First-principles data

TaPd2(001) surface (I4/mmm) (4.2 Å slab) was studied in optB88-vdW, where its surface energy σ equals 2.2 J/m².
Ru2GeSn(110) surface (P4/mmm) (4.4 Å slab) was studied in r²SCAN, where its surface energy σ equals 1.3 J/m².
Within PET-MAD-S 1.6+D3(BJ) (machine-learned potential), InGaPSb(010) surface (Cm) (8.5 Å slab) is found to have a surface energy σ of 0.6 J/m².
MgPt2In(100) surface (I4/mmm) (8.3 Å slab) was studied in PET-OMat-S (machine-learned potential), where its surface energy σ equals 1.0 J/m².